With r2SCAN, we obtain for an O atom (bonded to 2 In and 2 Ga; 3.36 Å from the defect) at interstitial H (charge -1; as a hydroxyl; nearest metals Ga at 2.6 Å, Ga at 2.6 Å, Ga at 2.7 Å, Ga at 2.8 Å and Ga at 3.0 Å) in non-crystalline In-Ga oxide of metal composition In:Ga = 1:5 (remark: such values missed their lab check; a learned potential made the glass; metals trap two of the electrons, and in HSE06 such forms are almost never as stable as charge +1; includes a lasting rearrangement of the glass) a C_Q(¹⁷O) of 2.42 MHz and a quadrupolar asymmetry parameter η_Q of 0.35.